{"compound": "clean Pt(111) surface", "system": "reaction HfCl4 → HfCl3* + Cl* at a full inhibitor layer of bis(dimethylamino)dimethylsilane (bound by SiMe2(NMe2)2 → SiC6H17N2* + ½ H2; 1.2 per nm²), 1.67 nm² supercell", "method": "r2SCAN+rVV10", "Bader charge of the reacting Pt atom at the transition state [e]": 0.12, "Bader charge of the reacting Hf atom at the transition state [e]": 2.29, "Bader charge of the reacting Cl atom at the transition state [e]": -0.48}